intermetallic Y3Sc7 (C2/m, No. 12)
functional: HISS
density of states within about 0.2 eV of the Fermi energy: 1.470 states/eV per atom

intermetallic Ti4NiZn(110) surface (P4/mmm, No. 123), 4.2 Å film
functional: r2SCAN meta-GGA
density of states within about 0.2 eV of the Fermi energy: 1.253 states/eV per atom

intermetallic Hf2ZnIn(110) surface (P4/mmm, No. 123), 8.5 Å film
functional: MS-PBEl
density of states within about 0.2 eV of the Fermi energy: 0.961 states/eV per atom

intermetallic Ti4Mo(010) surface (P21/m, No. 11), 4.4 Å film
functional: r2SCAN meta-GGA
density of states within about 0.2 eV of the Fermi energy: 1.180 states/eV per atom

lanthanum copper aluminum silicide (LaCuAlSi2) (I-4m2, No. 119), (100) face, 6.1 Å film
functional: DFT (PBEsol)
density of states within about 0.2 eV of the Fermi energy: 0.521 states/eV per atom

ordered Hf0.5Ti0.5As0.5P0.5(11-20) surface (P-3m1, No. 164), 7.2 Å film
functional: r2SCAN meta-GGA
density of states within about 0.2 eV of the Fermi energy: 0.666 states/eV per atom

intermetallic WRh2Co, (100) thin film, about 8 Å thick ({0001} on the underlying hexagonal axes), with Mo for the outermost Co
functional: HISS
density of states within about 0.2 eV of the Fermi energy: 0.492 states/eV per atom
spin polarization around the Fermi energy: 3.77 %
highest spin magnetic moment among all atomic sites: 1.959 μB

Co2N (Pnnm)
functional: DFT (PBEsol)
remark: doubtful: the average over energy may be far from the value at the Fermi level itself, and can even change the other way
density of states within about 0.2 eV of the Fermi energy: 0.876 states/eV per atom

intermetallic Y3Rh2PdIn3 (P-62m, No. 189)
functional: DFT (PBEsol)
density of states within about 0.2 eV of the Fermi energy: 0.673 states/eV per atom

intermetallic W4Mn (I4/m, No. 87)
functional: HISS
density of states within about 0.2 eV of the Fermi energy: 0.475 states/eV per atom
spin polarization around the Fermi energy: -3.58 %
highest spin magnetic moment among all atomic sites: 3.874 μB

Nb2CrRuN2 (P4mm)
functional: r2SCAN meta-GGA
density of states within about 0.2 eV of the Fermi energy: 0.629 states/eV per atom

intermetallic RuCo6 (R-3, No. 148)
functional: r2SCAN meta-GGA
density of states within about 0.2 eV of the Fermi energy: 0.650 states/eV per atom
spin polarization around the Fermi energy: -55.79 %
highest spin magnetic moment among all atomic sites: 1.972 μB

LuB12 (Fm-3m), (001) surface, 7.4 Å film
functional: HSE06 hybrid DFT
density of states within about 0.2 eV of the Fermi energy: 0.188 states/eV per atom

intermetallic WIr3Co2, (110) thin film, about 8 Å thick (on the ordered crystal's own axes)
functional: DFT (PBEsol)
density of states within about 0.2 eV of the Fermi energy: 1.407 states/eV per atom
spin polarization around the Fermi energy: -24.86 %
highest spin magnetic moment among all atomic sites: 1.767 μB

strontium nickel silver germanide (SrNiAgGe) (P4/nmm, No. 129)
functional: vdW-DF3-opt2
density of states within about 0.2 eV of the Fermi energy: 0.650 states/eV per atom

rock salt HoSb(110) surface, 4.3 Å film
functional: DFT (PBEsol)
density of states within about 0.2 eV of the Fermi energy: 1.999 states/eV per atom
spin polarization around the Fermi energy: -71.67 %
highest spin magnetic moment among all atomic sites: 3.577 μB

scandium cobalt indium germanide (Sc3CoIn3Ge2) (P-62m, No. 189)
functional: DFT (PBEsol)
density of states within about 0.2 eV of the Fermi energy: 0.373 states/eV per atom

intermetallic ScPt3Al2(10-10) surface (P63/mmc, No. 194), 3.7 Å film
functional: GAM
density of states within about 0.2 eV of the Fermi energy: 0.590 states/eV per atom

ordered Hf2In0.5Ga0.5N (P-6m2, No. 187)
functional: MS-B86bl
density of states within about 0.2 eV of the Fermi energy: 0.300 states/eV per atom

intermetallic Mg3La3Au2In(10-10) surface (P-62m, No. 189), 19.6 Å film
functional: DFT (PBEsol)
density of states within about 0.2 eV of the Fermi energy: 0.776 states/eV per atom

Rh, (001) thin film, about 9 Å thick, with Pt for the outermost Rh
functional: DFT-LDA
density of states within about 0.2 eV of the Fermi energy: 1.524 states/eV per atom

Ca2LaRh (Cmcm)
functional: DFT (PBEsol)
density of states within about 0.2 eV of the Fermi energy: 0.649 states/eV per atom
G_H: 17.43 GPa
modulus of elasticity (Hill average): 43.75 GPa
polycrystalline Poisson's ratio ν (Hill average): 0.255
polycrystalline P-wave velocity: 3.458 km s⁻¹
speed of sound (shear waves, polycrystal): 1.984 km s⁻¹

zirconium platinum silicide (Zr2PtSi2) (Immm, No. 71), (100) face, 7.6 Å film
functional: r2SCAN+SOC
density of states within about 0.2 eV of the Fermi energy: 0.685 states/eV per atom

intermetallic FeCoNi2(10-10) surface (P-3m1, No. 164), 4.3 Å film
functional: HISS
density of states within about 0.2 eV of the Fermi energy: 0.239 states/eV per atom
spin polarization around the Fermi energy: -4.26 %
highest spin magnetic moment among all atomic sites: 3.256 μB

intermetallic WAl, (001) thin film, about 12 Å thick ({100} on the underlying cubic axes), with Si for the outermost Al
functional: optB88-vdW
density of states within about 0.2 eV of the Fermi energy: 0.398 states/eV per atom

lanthanum cobalt nitride (La6Co2N) (C2/m, No. 12), (110) face, 11.2 Å film
functional: HSE06 hybrid DFT
density of states within about 0.2 eV of the Fermi energy: 0.732 states/eV per atom

rhodium nickel selenide (RhNi3Se8) (P-3m1, No. 164), 2D sheet, 1 layer
functional: HSE06+D3(BJ)
density of states within about 0.2 eV of the Fermi energy: 0.225 states/eV per atom

VW3CN3(11-20) surface (P3m1, No. 156), 4.3 Å film
functional: HSE06 hybrid DFT
density of states within about 0.2 eV of the Fermi energy: 0.516 states/eV per atom

ordered Mg0.5Zn0.5La(110) surface (P4/mmm, No. 123), 10.7 Å film
functional: r2SCAN+SOC
density of states within about 0.2 eV of the Fermi energy: 0.864 states/eV per atom

intermetallic ZrRhGa(10-10) surface (P-62m, No. 189), 6.2 Å film
functional: vdW-DF2
density of states within about 0.2 eV of the Fermi energy: 1.059 states/eV per atom

intermetallic PdAgZn2(110) surface (Fm-3m, No. 225), 4.3 Å film
functional: DFT (PBEsol)
remark: doubtful
density of states within about 0.2 eV of the Fermi energy: 0.306 states/eV per atom

intermetallic Ta4Mo(100) surface (I4/m, No. 87), 18.2 Å film
functional: HSE06 hybrid DFT
density of states within about 0.2 eV of the Fermi energy: 0.769 states/eV per atom